We ran SevenNet-0 (machine-learned potential) on Li4OCl2 [I4/mmm] and found that its C44 is 17.88 GPa, its Hill-averaged Poisson ratio is 0.279, its polycrystalline longitudinal sound velocity is 5.808 km/s, its isotropic aggregate V_S is 3.215 km/s and its Θ_D (elastic) is 446.7 K.
We ran PET-OMat-S (machine-learned potential) on MgCd4S3Te2 [I-4m2] and found that its C44 is 20.40 GPa, its Hill-averaged Poisson ratio is 0.344, its polycrystalline longitudinal sound velocity is 3.737 km/s, its isotropic aggregate V_S is 1.824 km/s and its Θ_D (elastic) is 197.3 K.